Simulation summary

Crystal	Functional	Remark	ΔZPE_ads [eV]	Adsorbate net charge from Bader charge analysis [e]	Work function shift on adsorption at 1 adsorbate per 1.2 nm² [eV]	top harmonic vibrational frequency of the adsorbed species [cm-1]
BBr3/Mo(111) adsorption system	rev-vdW-DF2	some starts fell apart, so it may be short-lived	-0.03	-0.97	0.08	450